Simulation summary

Compound	Space group	Case	Method	Remark	Result
HfTa2C3(10-10)	P-3m1, No. 164	8.3 Å thick	PBEsol	-	E_surf 4.07 J/m^2
ZrNb3C2N2	P3m1, No. 156	neutral hydrogen interstitial defect, supercell of 32 atoms	AM05	-	density of states N(E) averaged over approximately EF ± 0.4 eV 0.360 states/eV per atom
RuPd2NiSi8	Cm, No. 8	-	MACE-MPA-0 (machine-learned potential)	-	K0 125 GPa
HfPtS4	P2/m, No. 10	-	PBE+D3(BJ)	-	unit-cell parameter a 5.627 Å; lattice constant b 3.595 Å; c-axis lattice parameter 5.885 Å; ρ_calc 7.005 g/cm3; mean nearest-neighbour distance 2.446 Å; mean interatomic distance between hafnium and its 6 nearest neighbouring atoms 2.539 Å
TaNbO5	Pm, No. 6	niobium-site molybdenum, 1-in-4 replacement	TPSS	doubtful: the moment doesn't fit the electron count, so bands are partly filled on this k-mesh	theoretical widest gap in the density of states around EF 1.305 eV; theoretical HOMO-LUMO energy gap ΔEHL 0.000 eV
RhCu	P-6m2, No. 187	-	SevenNet-0 (machine-learned potential)	-	elastic constant C44 52.82 GPa; Poisson's ratio (Hill) 0.370; longitudinal acoustic velocity (polycrystalline average) 5.122 km/s; transverse acoustic velocity vT in polycrystalline form 2.329 km/s; elastic-constant Debye temperature TD 329.3 K
ordered Sc0.6Al0.4N(010)	Immm, No. 71	4.4 Å thick	r2SCAN	-	CBM depth below vacuum 2.27 eV
silicon(IV) sulfide (SiS2)	Pa-3, No. 205	(001)-oriented surface, 5.7 Å thick	PET-OMat-S+D3(BJ) (machine-learned potential)	doubtful: the cells may differ in a second way, such as a distortion that only some of them made, so their differences needn't come from the stated change	E_surf -0.18 J/m^2
rhombohedral LaOF	R-3m	(0001) surface, 6.7 Å film	PBEsol	-	E_surf 0.88 J/m^2
Hf2TiMoC4(010)	C2/m, No. 12	7.9 Å thick	PBEsol	-	E_surf 3.41 J/m^2
ordered AlSe0.5S0.5	-	nanosheet	r2SCAN	doubtful	electron band mass 0.56 m_0
TiSiGe(110)	F222, No. 22	8.4 Å thick	PBE	-	density of states N(E) averaged over approximately EF ± 0.2 eV 0.553 states/eV per atom
monoclinic NbTe2	C2/m	(010) surface, 5.5 Å film	r2SCAN	-	density of states N(E) averaged over approximately EF ± 0.4 eV 0.549 states/eV per atom
A15 Nb3Ga	-	gallium-site lead, 1-in-8 replacement	PBE	-	unit-cell parameter a 5.203 Å; mean dopant–neighbour distance over the 12 closest atoms 2.998 Å; change in average atomic volume 1.594 %
In5GaAs2P4	P1, No. 1	-	PBEsol	-	volume per atom 25.3 Å³ per atom
wurtzite ZnS	P63mc	Fe substituting for Zn, 12.5% Fe	PBE	-	unit-cell parameter a 3.841 Å; c-axis lattice parameter 6.302 Å; mean dopant–neighbour distance over the 4 closest atoms 2.333 Å; change in average atomic volume -0.371 %